indium gallium oxide (amorphous, 3 In per 1 Ga), H atom (of a hydroxyl; nearest O at 0.989 and 1.84 Å; its O has In at 2.23 Å (which has 6 O), In at 2.25 Å (6 O), In at 2.36 Å (6 O)) at interstitial H (charge +1; as a hydroxyl; nearest metals In at 2.6 Å, In at 2.7 Å, In at 2.8 Å, In at 2.9 Å and In at 3.0 Å) by LAK on r2SCAN geometries (remark: such values missed their lab check, which had only other elements; a learned potential made the glass; includes a lasting rearrangement of the glass) => ²H C_Q 0.220 MHz, EFG asymmetry parameter η 0.03
gallium zinc oxide (amorphous, 1 Ga per 5 Zn), H atom (neighbours Zn at 1.62 Å (which has 3 O), Zn at 1.75 Å (3 O), Zn at 2.23 Å (4 O); nearest O at 2.64 and 2.73 Å) at interstitial H (charge -1; as H on metal; nearest metals Zn at 1.6 Å, Zn at 1.7 Å, Zn at 2.2 Å, Zn at 2.8 Å and Zn at 3.2 Å) by LAK on r2SCAN geometries (remark: such values missed their lab check, which had only other elements; a learned potential made the glass; usually not the lowest form at this charge; includes a lasting rearrangement of the glass) => ²H C_Q 0.074 MHz, EFG asymmetry parameter η 0.32
amorphous In-Ga-Zn oxide (In:Ga:Zn = 3:1:2), H atom (of a hydroxyl; nearest O at 0.976 and 2.08 Å; its O has Zn at 2.08 Å (which has 5 O), In at 2.27 Å (6 O), In at 2.31 Å (4 O)) at interstitial H (charge -1; as a hydroxyl; nearest metals Zn at 2.3 Å, In at 2.4 Å, In at 2.7 Å, In at 2.8 Å and In at 3.0 Å) by HSE06 on r2SCAN geometries (remark: such values missed their lab check, which had only other elements; a learned potential made the glass; metals trap two of the electrons, and in HSE06 such forms are almost never as stable as charge +1; includes a lasting rearrangement of the glass) => ²H C_Q 0.270 MHz, EFG asymmetry parameter η 0.04
low-density amorphous InGaZnO4 (5.24 g/cm³), H atom (of a hydroxyl; nearest O at 0.966 and 2.39 Å; its O has Zn at 1.96 Å (which has 4 O), In at 2.13 Å (5 O)) at interstitial H (charge +1; as a hydroxyl; nearest metals Zn at 2.5 Å, In at 2.7 Å, Ga at 3.2 Å, Ga at 3.4 Å and Zn at 3.5 Å) by HSE06 on r2SCAN geometries (remark: such values missed their lab check, which had only other elements; a learned potential made the glass) => ²H C_Q 0.303 MHz, EFG asymmetry parameter η 0.03
amorphous mixed oxide of indium, gallium and zinc in the atomic proportions 1:3:6, H atom (of a hydroxyl; nearest O at 0.970 and 2.22 Å; its O has Zn at 1.97 Å (which has 4 O), In at 2.15 Å (5 O)) at interstitial H (charge +1; as a hydroxyl; nearest metals Zn at 2.5 Å, In at 2.5 Å, Zn at 2.8 Å, In at 2.8 Å and Zn at 2.8 Å) by HSE06 on r2SCAN geometries (remark: such values missed their lab check, which had only other elements; a learned potential made the glass) => ²H C_Q 0.285 MHz, EFG asymmetry parameter η 0.08
amorphous mixed oxide of indium, gallium and zinc in the atomic proportions 2:3:1, H atom (neighbours Ga at 1.60 Å (which has 3 O), In at 1.92 Å (5 O); nearest O at 2.41 and 2.51 Å) at an O vacancy holding two H (charge +2; as one H on metal and a hydroxyl; the missing O was bonded to 2 In, 1 Ga and 1 Zn; nearest metals Ga at 1.8 Å, In at 2.2 Å, Zn at 2.5 Å, In at 2.5 Å and In at 3.6 Å) by HSE06 on r2SCAN geometries (remark: such values missed their lab check, which had only other elements; a learned potential made the glass) => ²H C_Q 0.104 MHz, EFG asymmetry parameter η 0.07
amorphous In-Ga-Zn oxide (In:Ga:Zn = 1:1:2), H atom (of a hydroxyl; nearest O at 0.975 and 2.00 Å; its O has Zn at 2.09 Å (which has 4 O), In at 2.32 Å (5 O)) at an O vacancy holding two H (charge +2; as one H on metal and a hydroxyl; the missing O was bonded to 3 In and 1 Zn; nearest metals Zn at 1.9 Å, In at 2.0 Å, In at 2.3 Å, In at 2.9 Å and Zn at 3.7 Å) by DFT-r2SCAN (remark: such values missed their lab check, which had only other elements; a learned potential made the glass) => ²H C_Q 0.273 MHz, EFG asymmetry parameter η 0.03
indium zinc oxide (amorphous, 1 In per 2 Zn), H atom (neighbours Zn at 1.60 Å (which has 3 O), Zn at 1.69 Å (3 O); nearest O at 2.65 and 2.76 Å) at an O vacancy holding one H (charge -1; as H on metal; the missing O was bonded to 1 In and 3 Zn; nearest metals In at 1.9 Å, Zn at 1.9 Å, Zn at 2.3 Å, Zn at 2.4 Å and Zn at 3.6 Å) by HSE06 on r2SCAN geometries (remark: such values missed their lab check, which had only other elements; a learned potential made the glass; it may ionize in a larger cell; metals trap two of the electrons, and in HSE06 such forms are almost never as stable as charge +1) => ²H C_Q 0.059 MHz, EFG asymmetry parameter η 0.76
indium zinc oxide (amorphous, 1 In per 3 Zn), H atom (neighbours In at 1.73 Å (which has 5 O), Zn at 1.73 Å (3 O); nearest O at 2.23 and 2.53 Å) at an O vacancy holding one H (charge -1; as H on metal; the missing O was bonded to 3 In and 1 Zn; nearest metals In at 1.7 Å, Zn at 2.0 Å, Zn at 2.2 Å, Zn at 2.7 Å and Zn at 3.0 Å) by LAK on r2SCAN geometries (remark: such values missed their lab check, which had only other elements; a learned potential made the glass; it may ionize in a larger cell; metals trap two of the electrons, and in HSE06 such forms are almost never as stable as charge +1) => ²H C_Q 0.085 MHz, EFG asymmetry parameter η 0.18
amorphous mixed oxide of indium, gallium and zinc in the atomic proportions 2:2:1, H atom (neighbours In at 1.86 Å (which has 5 O), In at 2.00 Å (5 O); nearest O at 2.58 and 2.60 Å) at interstitial H (charge -1; as H on metal; nearest metals In at 1.9 Å, In at 2.0 Å, Ga at 2.6 Å, Ga at 3.1 Å and In at 3.1 Å) by LAK on r2SCAN geometries (remark: such values missed their lab check, which had only other elements; a learned potential made the glass; usually not the lowest form at this charge) => ²H C_Q 0.066 MHz, EFG asymmetry parameter η 0.07
amorphous In-Ga-Zn oxide (In:Ga:Zn = 1:2:1), H atom (of a hydroxyl; nearest O at 1.006 and 1.55 Å; its O has Ga at 1.86 Å (which has 5 O), In at 2.14 Å (6 O), In at 2.61 Å (4 O)) at interstitial H (charge -1; as a hydroxyl; nearest metals Ga at 2.3 Å, In at 2.4 Å, Ga at 2.6 Å, Zn at 2.6 Å and In at 2.6 Å) by DFT-r2SCAN (remark: such values missed their lab check, which had only other elements; a learned potential made the glass; metals trap two of the electrons, and in HSE06 such forms are almost never as stable as charge +1; includes a lasting rearrangement of the glass) => ²H C_Q 0.172 MHz, EFG asymmetry parameter η 0.07
amorphous mixed oxide of indium, gallium and zinc in the atomic proportions 1:4:1, H atom (of a hydroxyl; nearest O at 0.994 and 1.70 Å; its O has Ga at 1.86 Å (which has 4 O), In at 2.11 Å (5 O)) at interstitial H (charge -1; as a hydroxyl; nearest metals Ga at 2.4 Å, In at 2.4 Å, Ga at 2.6 Å, Ga at 2.7 Å and Ga at 3.3 Å) by LAK on r2SCAN geometries (remark: such values missed their lab check, which had only other elements; a learned potential made the glass; metals trap two of the electrons, and in HSE06 such forms are almost never as stable as charge +1; includes a lasting rearrangement of the glass) => ²H C_Q 0.206 MHz, EFG asymmetry parameter η 0.14
amorphous mixed oxide of indium, gallium and zinc in the atomic proportions 2:1:1, H atom (neighbours In at 1.82 Å (which has 5 O), In at 2.07 Å (4 O); nearest O at 2.61 and 2.68 Å) at an O vacancy holding one H (charge -1; as H on metal; the missing O was bonded to 3 In and 1 Ga; nearest metals In at 1.8 Å, In at 2.4 Å, Ga at 2.6 Å, In at 3.5 Å and In at 3.6 Å) by HSE06 on r2SCAN geometries (remark: such values missed their lab check, which had only other elements; a learned potential made the glass; it may ionize in a larger cell; metals trap two of the electrons, and in HSE06 such forms are almost never as stable as charge +1; includes a lasting rearrangement of the glass) => ²H C_Q 0.043 MHz, EFG asymmetry parameter η 0.57
amorphous In-Ga-Zn oxide (In:Ga:Zn = 2:1:3), H atom (neighbours Ga at 1.68 Å (which has 3 O), Zn at 2.01 Å (3 O); nearest O at 2.77 and 2.88 Å) at an O vacancy holding one H (charge +1; as H on metal; the missing O was bonded to 1 In, 1 Ga and 2 Zn; nearest metals Ga at 1.8 Å, Zn at 2.0 Å, Zn at 2.4 Å, In at 2.6 Å and Zn at 3.5 Å) by LAK on r2SCAN geometries (remark: such values missed their lab check, which had only other elements; a learned potential made the glass) => ²H C_Q 0.053 MHz, EFG asymmetry parameter η 0.13
gallium zinc oxide (amorphous, 1 Ga per 1 Zn), H atom (neighbours Zn at 1.70 Å (which has 3 O), Ga at 1.82 Å (4 O), Zn at 2.09 Å (3 O); nearest O at 2.44 and 2.45 Å) at an O vacancy holding two H (charge 0; as two H on metals; the missing O was bonded to 2 Ga and 1 Zn; nearest metals Ga at 1.8 Å, Zn at 1.9 Å, Ga at 2.2 Å, Zn at 3.2 Å and Ga at 3.2 Å) by HSE06 on r2SCAN geometries (remark: such values missed their lab check, which had only other elements; a learned potential made the glass) => ²H C_Q -0.044 MHz, EFG asymmetry parameter η 0.55
amorphous mixed oxide of indium, gallium and zinc in the atomic proportions 2:1:2, H atom (neighbours In at 1.81 Å (which has 5 O), In at 2.00 Å (5 O); nearest O at 2.43 and 2.63 Å) at interstitial H (charge -1; as H on metal; nearest metals In at 1.8 Å, In at 2.0 Å, In at 3.0 Å, Ga at 3.0 Å and Zn at 3.2 Å) by HSE06 on r2SCAN geometries (remark: such values missed their lab check, which had only other elements; a learned potential made the glass; usually not the lowest form at this charge) => ²H C_Q 0.044 MHz, EFG asymmetry parameter η 0.70
amorphous mixed oxide of indium, gallium and zinc in the atomic proportions 1:3:2, H atom (neighbours Ga at 1.58 Å (which has 3 O); nearest O at 2.44 and 2.53 Å) at an O vacancy holding two H (charge 0; as two H on metals; the missing O was bonded to 2 Ga and 1 Zn; nearest metals Ga at 1.7 Å, Zn at 2.0 Å, Ga at 2.0 Å, Ga at 3.1 Å and In at 3.4 Å) by HSE06 on r2SCAN geometries (remark: such values missed their lab check, which had only other elements; a learned potential made the glass) => ²H C_Q 0.072 MHz, EFG asymmetry parameter η 0.19
indium gallium oxide (amorphous, 1 In per 1 Ga), H atom (neighbours Ga at 1.58 Å (which has 3 O), In at 2.01 Å (5 O); nearest O at 2.49 and 2.53 Å) at an O vacancy holding two H (charge +2; as one H on metal and a hydroxyl; the missing O was bonded to 1 In and 2 Ga; nearest metals Ga at 1.6 Å, In at 2.1 Å, Ga at 2.7 Å, Ga at 3.0 Å and In at 3.2 Å) by DFT-r2SCAN (remark: such values missed their lab check, which had only other elements; a learned potential made the glass) => ²H C_Q 0.082 MHz, EFG asymmetry parameter η 0.25
amorphous mixed oxide of indium, gallium and zinc in the atomic proportions 3:1:1, H atom (of a hydroxyl; nearest O at 0.983 and 1.73 Å; its O has In at 2.07 Å (which has 5 O), In at 2.26 Å (7 O)) at interstitial H (charge -1; as a hydroxyl; nearest metals In at 2.4 Å, In at 2.5 Å, In at 2.9 Å, Ga at 2.9 Å and Ga at 3.3 Å) by HSE06 on r2SCAN geometries (remark: such values missed their lab check, which had only other elements; a learned potential made the glass; metals trap two of the electrons, and in HSE06 such forms are almost never as stable as charge +1) => ²H C_Q 0.242 MHz, EFG asymmetry parameter η 0.11
amorphous In-Ga oxide (In:Ga = 1:5), H atom (of a hydroxyl; nearest O at 0.978 and 1.90 Å; its O has Ga at 1.87 Å (which has 5 O), In at 2.19 Å (5 O)) at interstitial H (charge +1; as a hydroxyl; nearest metals Ga at 2.4 Å, Ga at 2.5 Å, In at 2.7 Å, Ga at 2.8 Å and Ga at 3.0 Å) by LAK on r2SCAN geometries (remark: such values missed their lab check, which had only other elements; a learned potential made the glass) => ²H C_Q 0.255 MHz, EFG asymmetry parameter η 0.06
a-Ga2O3, H atom (of a hydroxyl; nearest O at 0.974 and 2.04 Å; its O has Ga at 1.89 Å (which has 4 O), Ga at 1.95 Å (5 O)) at interstitial H (charge -1; as a hydroxyl; nearest metals Ga at 2.5 Å, Ga at 2.5 Å, Ga at 2.6 Å, Ga at 2.7 Å and Ga at 2.7 Å) by LAK on r2SCAN geometries (remark: such values missed their lab check, which had only other elements; a learned potential made the glass; metals trap two of the electrons, and in HSE06 such forms are almost never as stable as charge +1; includes a lasting rearrangement of the glass) => ²H C_Q 0.265 MHz, EFG asymmetry parameter η 0.10
a-In2O3, H atom (of a hydroxyl; nearest O at 0.992 and 1.81 Å; its O has In at 2.19 Å (which has 5 O), In at 2.34 Å (6 O), In at 2.37 Å (6 O)) at interstitial H (charge -1; as a hydroxyl; nearest metals In at 2.6 Å, In at 2.7 Å, In at 3.0 Å, In at 3.2 Å and In at 3.2 Å) by LAK on r2SCAN geometries (remark: such values missed their lab check, which had only other elements; a learned potential made the glass; it may ionize in a larger cell; metals trap two of the electrons, and in HSE06 such forms are almost never as stable as charge +1; includes a lasting rearrangement of the glass) => ²H C_Q 0.216 MHz, EFG asymmetry parameter η 0.08
gallium zinc oxide (amorphous, 5 Ga per 1 Zn), H atom (of a hydroxyl; nearest O at 0.977 and 2.08 Å; its O has Ga at 1.95 Å (which has 4 O), Ga at 1.99 Å (5 O)) at interstitial H (charge +1; as a hydroxyl; nearest metals Ga at 2.5 Å, Ga at 2.5 Å, Zn at 2.6 Å, Zn at 2.9 Å and Ga at 3.1 Å) by LAK on r2SCAN geometries (remark: such values missed their lab check, which had only other elements; a learned potential made the glass) => ²H C_Q 0.260 MHz, EFG asymmetry parameter η 0.04
indium zinc oxide (amorphous, 5 In per 1 Zn), H atom (neighbours In at 1.83 Å (which has 4 O), In at 2.06 Å (5 O), In at 2.10 Å (4 O); nearest O at 2.42 and 2.56 Å; H at 2.29 Å) at an O vacancy holding two H (charge 0; as two H on metals; the missing O was bonded to 3 In; nearest metals In at 2.0 Å, In at 2.1 Å, In at 2.3 Å, In at 2.8 Å and In at 3.3 Å) by HSE06 on r2SCAN geometries (remark: such values missed their lab check, which had only other elements; a learned potential made the glass; the sign means little, as η is near 1) => ²H C_Q 0.046 MHz, EFG asymmetry parameter η 0.94